Formula  System  Functional  Remark  C_Q (e²qQ/h) of ¹⁷O [MHz]  EFG asymmetry parameter η
amorphous InGaZnO4 (a-InGaZnO4)  O atom (of a hydroxyl; neighbours Ga at 1.84 Å (which has 5 O), Zn at 2.00 Å (5 O); H at 0.995 Å; 1.0 Å from the defect) at interstitial H (charge -1; as a hydroxyl; nearest metals Zn at 2.3 Å, Ga at 2.5 Å, Zn at 2.8 Å, Ga at 2.9 Å and Ga at 3.2 Å)  LAK on r2SCAN geometries  such values missed their lab check; a learned potential made the glass; it may ionize in a larger cell; metals trap two of the electrons, and in HSE06 such forms are almost never as stable as charge +1; includes a lasting rearrangement of the glass  5.64  0.75